crystal	symmetry	case	method	result	lab value
Ca7CdZr12O32	No. 8	-	HSE06	theoretical energy gap 5.4 eV	-
alpha-BaCu2Se2	-	-	r2SCAN	formation energy per atom -1.1 eV/atom	-
Cu2CdSiSe3S	No. 8	-	HSE06	theoretical minimum direct energy gap 1.71 eV; theoretical band gap with SOC 1.67 eV	-
TaCoB	Pmmn	-	r2SCAN	density 12.80 g cm⁻³; signed distance to the hull of all other phases (positive above) 9 meV atom⁻¹; E_coh 6.90 eV/atom; electronic DOS g(EF) 0.28 per eV per atom	-
CuHgTe2	I-42d	(213) surface	r²SCAN+rVV10	surface energy σ 0.5 J/m^2	-
CaZn4O5	P3m1	-	r2SCAN	energy of the next band above the CBM at the same k-point, relative to the CBM 0.77 eV; minimum VB1–VB2 splitting over states near the VBM 0.00 eV; hole effective mass in the lightest direction 1.39 m_e; absolute VBM offset between spin channels 0.00 eV; vertical energy spacing from the valence band edge to the next band below 0.00 eV	-
NiSO4	Cmcm	-	r²SCAN+U	formation energy per atom -1.5 eV/atom	formation enthalpy = -213 kcal/mol (298 K, dissociation pressure)
NiZnGa	No. 139	-	r²SCAN+rVV10	formation energy per atom -0.2 eV/atom	-